## Fe$_3$PtB$_2$ [#42]
GGA-PBE results
magnetization M: 1.1 Bohr magnetons per atom